PdPt₅Ge₃ in Amm2, No. 38 was studied in LDA (remark: doubtful: the cell and its end members may not have kept one structure), where its enthalpy of mixing ΔH_mix from the P6̄2m end members Pt₂Ge and Pd₂Ge equals -14.53 meV/atom.
Pd₄Pt₂Ge₃ in Amm2, No. 38 was studied in r²SCAN (remark: doubtful: the cell and its end members may not have kept one structure), where its enthalpy of mixing ΔH_mix from the P6̄2m end members Pt₂Ge and Pd₂Ge equals -41.46 meV/atom.